Calculated properties

AsF$_5$Fr$_2$O (space group I4mm) by HISS -> theoretical E$_{gap}$ 6.11 eV
GeScSe$_3$ (space group Cmc2$_1$), 2D slab, 1L by r²SCAN+rVV10 -> average nearest-neighbor distance ⟨d$_{NN}$⟩ 2.559 Å, vertical height h between the lowest and highest atoms 6.383 Å, lattice parameter a 3.763 Å, lattice parameter b 6.715 Å
CaMg$_2$Rh (space group Cmcm), neutral rhodium-site vacancy (V$_\text{Rh}$), 32-atom host supercell by DFT-PBEsol -> density of electronic states g(E) within roughly 0.4 eV on either side of the Fermi level 0.504 states/eV per atom
MgMn$_2$O$_8$ (space group P$\bar{3}$m1), 2D slab, thickness of 2 layers by LDA+U -> theoretical E$_{gap}$ 1.84 eV
Al$_4$AuSc$_5$ (space group P4/mmm) by PET-OMAD-S (machine-learned potential) -> elastic stiffness constant C$_{44}$ 80.04 GPa, Poisson's ratio (Voigt–Reuss–Hill average) 0.280, longitudinal sound speed in the polycrystalline material 5.347 km s⁻¹, isotropic aggregate V$_S$ 2.954 km s⁻¹, Debye temperature from elastic constants 368.9 K
GaIrZn (space group P$\bar{6}$2m) by DFT-HSE06 -> density of electronic states g(E) within roughly 0.4 eV on either side of the Fermi level 0.286 states/eV per atom
Y6SbTe3S2 (space group C2/m) by DFT-r2SCAN -> lattice parameter a 7.252 Å, lattice parameter b 12.54 Å, length of lattice vector c 7.435 Å
Ag$_3$BaSb$_2$ (space group C2/m), (110) face, 13.2 Å thick film by DFT-PBEsol -> surface energy σ 0.65 J/m2
Fe$_4$Ni$_3$Pt (space group I4/mmm) by DFT-PBEsol -> excess enthalpy over a mechanical mixture of P4/mmm FePt and P4/mmm FeNi 4.561 meV atom⁻¹
AsTe$_2$Tl (space group R3m) by BEEF-vdW -> electron band mass 0.19 m_0
As$_6$BaGe$_7$P$_6$ (space group P$\bar{1}$) by DFT-PBEsol (remark: doubtful) -> electron band mass 0.52 m_0
Au$_4$GeMg$_5$ (space group P4/mmm) by HISS -> density of electronic states g(E) within roughly 0.2 eV on either side of the Fermi level 0.219 states/eV per atom